Computed values

hydrogen interstitial in melt-quenched amorphous InGaZnO₄ (270 K/ps), averaged across sites
functional: HISS + transition-state theory with r2SCAN prefactors
remark: a learned potential made the glass; not checked against measurements
common logarithm of the proton jump frequency in s⁻¹ from one O to another over the lowest barrier, charge state +1, at 100 °C: 4.0